Task: estimate the LC-ωPBE-D3(BJ)/SMD//B3LYP-D4 result for the aqueous oxidation of the Si-H bond of Si(BH3⁻)(SiH3)(OH)-H (a cluster model of silicon with boron) by peracetic acid (3 further explicit waters, etchant at 1 mol/L, one-step oxidation) (remark: this method missed its lab check; the change with temperature is unreliable; B3LYP-D4 and ωB97M-V disagree, so the saddle may be misplaced).
Answer: log10 of the Eyring rate constant per bond (s⁻¹) at 80 °C and 1 M etchant -7.2

Task: estimate the transition-state theory on optB88-vdW//r2SCAN+rVV10 result for (1-ethyl-1,4-cyclohexadiene)(ethylbenzene)ruthenium adsorbed on a full inhibitor layer of (dimethylamino)trimethylsilane (bound by SiMe3(NMe2) + H* → SiC3H9* + C2H7N; 2.8 per nm²), less one molecule per cell, on amorphous SiO2 surface with an OH density of 4.1 nm⁻² (1.45 nm² cell) (remark: not checked against measurements; one patch of a glass that a learned potential made; the slab has a lower form; with estimated vibrations).
Answer: Arrhenius activation energy for molecular desorption (250 °C) 1.04 eV, log10 of the first-order rate constant for molecular desorption in s⁻¹ at 150 °C 6.7, log10 of the first-order rate constant for molecular desorption in s⁻¹ at 250 °C 9.1 and log10 of the first-order rate constant for molecular desorption in s⁻¹ at 350 °C 10.7

Q: What does transition-state theory on rev-vdW-DF2//r2SCAN+rVV10 give for the reaction Mo(CO)6 → Mo(CO)5* + CO at a full inhibitor layer of isopropanol (bound by iPrOH + OH* → C3H7O* + H2O; 3.6 per nm²), less one molecule per cell, on amorphous Al2O3 surface with an OH density of 7.2 nm⁻² (1.11 nm² cell, gas at 10 Pa) (remark: not checked against measurements; one patch of a glass that a learned potential made; the slab has a lower form; with estimated vibrations)?
A: The common logarithm of the net per-site reaction rate in s⁻¹ at 150 °C, competition from other reactions ignored is -14.8, the common logarithm of the net per-site reaction rate in s⁻¹ at 250 °C, competition from other reactions ignored is -12.0 and the common logarithm of the net per-site reaction rate in s⁻¹ at 350 °C, competition from other reactions ignored is -10.0.

Task: estimate the DFT-r2SCAN result for t-HfO2:Er (P42/nmc) with 6.25% Er on the cation sublattice and 1.56% charge-compensating V_O on the O sublattice (clamped to the polar phase's (001) plane at -2% biaxial strain, in its own lowest orientation, one quasi-random Hf30Er2O63 cell) (remark: the same calculation in r2SCAN+rVV10 missed its lab check).
Answer: mean static relative permittivity at constant strain 46.8, zero-frequency out-of-plane permittivity, strain-clamped, with in-plane fourfold axis 60.6, minimum principal value of the static relative permittivity tensor at fixed strain 19.7, ε_2^S (static, ε_1^S ≤ ε_2^S ≤ ε_3^S, principal values) 45.7 and maximum principal value of the clamped static dielectric tensor (constant strain) 75.1

Task: estimate the DFT-HSE06 result for a Ge dangling bond (backed by three Ge) with added H near the interface of GeO2 on Ge(001) (model 2) (2.3 Å into the Ge from interface 1) (remark: one site in one model; shallow levels aren't counted; a lower structure may be missing).
Answer: charge state stable for all Fermi levels in the Ge band gap 0.00 e

Task: estimate the ωB97M-V/SMD//B3LYP-D4 with no outer waters result for [Ge(C3H3O4)(OH)3](aq) (tetrahedral, singlet, ligand bound by 1 carboxyl O, protonated at carboxyl O; ligand, in any protonation state: malonate).
Answer: IAO partial charge of Ge 1.81 e, intrinsic atomic orbital charge on the malonate ligand -0.51 e, average OH ligand charge (IAO) -0.43 e and max q_IAO(H) 0.434 e

Task: estimate the harmonic transition-state theory on RPBE//rev-vdW-DF2 result for H transfer from adsorbed Cp to the N/Ti-terminated TiN(100) surface to form cyclo[CCHCHCHCH]* and H*.
Answer: log10 k_f(200 °C) in s⁻¹ -10.1, log10 k_f(300 °C) in s⁻¹ -6.3, log10 k_f(400 °C) in s⁻¹ -3.5 and log₁₀(k_−1/s⁻¹), reverse step, per site with θ = 1 for each reacting adsorbate, T = 300 °C 7.6

Task: estimate the ωB97M-V/SMD//B3LYP-D4 result for the cleavage of the Si–O bond by NH3 in water for the Si(OH)2F-OSi(OH)3 cluster model of SiO2 (3 further explicit waters, etchant at 1 mol/L, associative path) (remark: this method missed its lab check).
Answer: Gibbs energy of activation at 25 °C taken as the largest increase from the reactants or any preceding minimum 84.4 kJ/mol, log10 of the Eyring rate constant per bond (s⁻¹) at 25 °C and 1 M etchant -2.0 and log_10 of the second-order transition-state theory rate constant per bond in M⁻¹ s⁻¹ (25 °C, dilute limit) -2.0

Task: estimate the DFT-r2SCAN result for Y substituting for In in Al7InN8 (Cm, no. 8) (an ordered alloy).
Answer: nearest-neighbour Y–N distance, charge state +1 2.13 Å, displacement of Y from the lattice site in charge state +1 0.15 Å, nearest-neighbour Y–N distance, charge state 0 2.14 Å and displacement of Y from the lattice site in charge state 0 0.04 Å

Q: What does rev-vdW-DF2//r2SCAN+rVV10 give for the reaction C6H6N* + H* → aniline at a full inhibitor layer of aniline (bound by aniline + OH* → C6H6N* + H2O; 4.2 per nm²) on Cu2O(100) with 5.6×10¹⁴ cm⁻² bridging OH (copper native oxide model) (1.43 nm² cell) (remark: r2SCAN+rVV10 missed its lab check on layers' densities and losses)?
A: The ΔE_rxn to the adsorbed products is 1.28 eV, the energy of reaction to the separated products is 2.89 eV and the desorption energy of the gaseous by-product is 1.61 eV.

Q: What does HSE06 ΔSCF on r2SCAN geometries give for an O atom (neighbours Ga at 1.83 Å (which has 5 O), Ga at 1.88 Å (5 O), Zn at 1.93 Å (5 O); 3.88 Å from the defect) at interstitial H (charge -1; as H on metal; nearest metals Zn at 1.6 Å, Ga at 2.2 Å, Ga at 2.4 Å, Ga at 2.9 Å and Ga at 3.0 Å) in amorphous gallium zinc oxide with an atomic Ga:Zn ratio of 1:1 (remark: not checked against measurements; a learned potential made the glass; usually not the lowest form at this charge; without the cell's charged background, about 0.2 eV higher per unit of positive charge)?
A: The O 1s chemical shift in binding energy, referenced to the average of all O sites in the defect-free film is -0.91 eV.

Q: What does CCSD(T)//ωB97X-D3(BJ) give for the splitting of ScF(g) into atomic scandium and atomic fluorine (remark: not checked against measurements)?
A: The dissociation energy at 0 K is 6.27 eV.